DFT results

Crystal	Space group	Functional	Density ρ [g cm⁻³]	Average distance from each atom to its closest neighbor [Å]
ordered CuIn₀.₅Al₀.₅Se₂	C2, #5	DFT (r2SCAN)	5.266	2.439